Simulation summary

Task: estimate the r²SCAN+rVV10 result for B in place of Al paired with O in place of N at the 180° domain wall on (10-10) in wurtzite AlN (the zigzag inversion boundary IDB*, charge +1, defect at (0.333, 0.667, 0) and (0.333, 0.667, -0.5) of the non-polar parent's cell, one defect per 93 Å² of wall).
Answer: distance from B to its nearest bonded neighbor at the lowest-energy domain-wall site 1.53 Å, net Bader charge of B at its preferred position at the wall 2.26 e, distance from O to its nearest bonded neighbor at the lowest-energy domain-wall site 1.84 Å, net Bader charge of O at its preferred position at the wall -1.75 e, distance from B to its nearest bonded neighbour in the preferred domain 1.53 Å and Bader partial charge of the boron atom in its preferred domain 2.26 e